DFT results

1. α-cristobalite SiO2(101) with 4.9 single silanols per nm², C atom (in C8H20HfN2; bonded to 3 H and C; one of 4 alike) of the adsorbed product of the step O-Hf(NEt2)3* + H → O-Hf(NEt2)2* + HNEt2 (earlier: Hf(NEt2)4 binds at O-H and loses NEt2 as HNEt2), coverage 0.61 per nm²: PBEsol ΔSCF on r2SCAN+rVV10 geometries (remark: not checked against measurements; the product may have lower forms) core-level C 1s binding-energy shift (relative to C bonded to 3 H and C in gaseous Hf(NEt2)4) -0.02 eV
2. a-InGaZnO4 with OH coverage of 6.9 nm⁻², surface O atom (bonded to Ga and In, and to Sn of the adsorbate; 0.4 Å below the adsorbate-free surface's top heavy atom) beside the adsorbed product of the step O-H* + O-Sn(NMe2)3* → (O)2Sn(NMe2)2* + HNMe2 (earlier: Sn(NMe2)4 binds at O-H and loses NMe2 as HNMe2), adsorbed at a surface density of 0.86 × 10¹⁴ per cm²: HSE06 ΔSCF on r2SCAN+rVV10 geometries (remark: its lab check passed, but had no case like this; one small patch, and a learned potential made the glass; the surface is metastable, as it has a lower form; the product may have lower forms) EB(O 1s) (adsorbate-free surface E_vac = 0, calibrated to one experimental line) 535.14 eV, oxygen 1s core-electron binding energy shift (ΔCEBE) from the same level in the substrate 0.60 eV